cesium yttrium telluride (CsYTe<sub>4</sub>) (space group P4/nbm, #125) | r2SCAN+rVV10 | calculated density: 5.50 g/cm3 | decomposition energy ΔE<sub>d</sub> (compound minus competing phases): -14 meV per atom | cohesive energy E<sub>c</sub>: 3.66 eV/atom
copper zinc technetium oxide (Cu<sub>2</sub>ZnTcO<sub>6</sub>) (space group P-1, #2) | DFT (r2SCAN) | mean atomic volume: 10.6 Å^3/atom
Tm-Au compound TmAu<sub>3</sub> (space group P6<sub>3</sub>/mmc, #194) | DFT (PBE) | G-modulus: 24.2 GPa | elastic modulus (E): 68 GPa
uranium molybdenum germanide (U<sub>2</sub>Mo<sub>3</sub>Ge<sub>4</sub>) (space group P2<sub>1</sub>/c, #14) | DFT (r2SCAN) | theoretical electronic band gap: 0.00 eV
rubidium silver vanadium sulfide (RbAg<sub>2</sub>VS<sub>4</sub>) (space group I-42m, #121) | r2SCAN+rVV10 | formation energy per atom: -0.77 eV/atom
Na<sub>4</sub>FeO<sub>2</sub>Cl<sub>3</sub> (space group P2/m, #10) | r2SCAN+U | mean atomic volume: 21.4 Å^3/atom
CaGaGeH (space group P3m1) | DFT (PBE) | calculated density: 4.26 g/cm3 | decomposition energy ΔE<sub>d</sub> (compound minus competing phases): -10 meV per atom | cohesive energy E<sub>c</sub>: 3.06 eV/atom
manganese niobium sulfide (MnNb<sub>2</sub>S<sub>4</sub>) (space group Pc, #7) | a study of an altermagnet's splitting in HSE06 (with r2SCAN+rVV10's k-mesh correction) | mean altermagnetic spin-splitting energy calculated with the HSE06 hybrid functional: 0.016 eV
chalcopyrite-type ZnSiP<sub>2</sub> | HSEsol | net magnetic moment μ: 0.00 μB/atom
titanium platinum oxide (Ti<sub>3</sub>PtO) (space group I4/mcm, #140) | DFT (r2SCAN) | calculated density: 8.67 g/cm3 | decomposition energy ΔE<sub>d</sub> (compound minus competing phases): -8 meV per atom | cohesive energy E<sub>c</sub>: 6.15 eV/atom | Fermi-level density of states: 0.71 per eV per atom
sodium iridium oxide (Na<sub>4</sub>IrO<sub>5</sub>) (space group P-1, #2) | DFT (r2SCAN) | formation energy per atom: -1.47 eV/atom
potassium sodium tantalum selenide (K<sub>2</sub>NaTaSe<sub>6</sub>) (space group P-42m, #111) | DFT (r2SCAN) | theoretical electronic band gap: 1.11 eV
Cs2PdBr4 (space group P4/mmm) | r2SCAN+rVV10 | formation energy per atom: -1.36 eV/atom
beryllium manganese aluminum oxide (BeMnAl<sub>2</sub>O<sub>6</sub>) (space group Pmn2<sub>1</sub>, #31) | r2SCAN+U | mean atomic volume: 8.6 Å^3/atom
BaZn(CO<sub>3</sub>)<sub>2</sub> (space group I-42d, #122) | DFT (r2SCAN) | mean atomic volume: 14.9 Å^3/atom
Pd<sub>3</sub>S<sub>4</sub>Cl<sub>2</sub> (space group C2/m, #12) | GLLB-SC | theoretical difference between the direct and fundamental band gaps (GLLB-SC): 0.47 eV